First-principles data

| Compound | Symmetry | Functional | Result |
|---|---|---|---|
| Sr2CuIn3 | Cm | r2SCAN | elastic stiffness constant C44 31.4 GPa; elastic stiffness constant C55 19.3 GPa; elastic stiffness constant C66 27.7 GPa; elastic stiffness constant C15 -2.0 GPa; elastic stiffness constant C25 6.5 GPa; elastic stiffness constant C35 -3.2 GPa |
| BaP | Pbca | r2SCAN+rVV10 | mean Bader charge on barium atoms 1.29 e; mean Bader charge on phosphorus atoms -1.29 e |
| CaPt2Si | Pnma | r2SCAN | avg. Bader vol. (Ca) 12.2 Å3; avg. Bader vol. (Pt) 22.9 Å3; avg. Bader vol. (Si) 12.0 Å3 |
| MnIr4Ga3 | Pmmm | r2SCAN | elastic stiffness constant C11 351 GPa; elastic stiffness constant C12 183 GPa; elastic stiffness constant C13 189 GPa; elastic stiffness constant C22 375 GPa; elastic stiffness constant C23 153 GPa; elastic stiffness constant C33 382 GPa |
| La3Zn2 | P4/mmm | r2SCAN | number of electrons in occupied 5d states per La atom 2.5; DOS-weighted average of E − EF over occupied La 5d states -1.30 eV; number of electrons in occupied 4f states per La atom 0.1; DOS-weighted average of E − EF over occupied La 4f states -0.78 eV; number of electrons in occupied 3d states per Zn atom 9.9; DOS-weighted average of E − EF over occupied Zn 3d states -7.17 eV |
| Fe2NiPt3 | P4/mmm | r2SCAN | interband imaginary permittivity ε″ at 0.5 eV 49; interband imaginary permittivity ε″ at 0.75 eV 32; interband imaginary permittivity ε″ at 1 eV 26; interband imaginary permittivity ε″ at 1.25 eV 24; interband imaginary permittivity ε″ at 1.5 eV 25; interband imaginary permittivity ε″ at 2 eV 27 |
| Nb2V3Si | R-3m | r2SCAN | V/N 14.7 A^3/atom |
| Li2PbGeCl6 | R3 | r2SCAN+rVV10 | convex hull distance ΔE_hull 42 meV/atom; energy of cohesion 3.36 eV/atom; calculated density 3.56 g/cc; formation energy with SOC -1.505 eV/atom |